First-principles data

optB86b-vdW gives RhO(OH) (Pmn21) (no spin) a formation energy of -0.97 eV per atom. DFT (r2SCAN) predicts that Gd₄Ag₁₅ZnIn₄ (R3m) (remark: the magnetic order is undecided) has a largest atomic moment of 7.13 μB, a magnetisation of 0.70 T, a size of the spin polarisation at Fermi level of 84 % and a lead of parallel spins over the best other order of 2 meV per magnetic atom.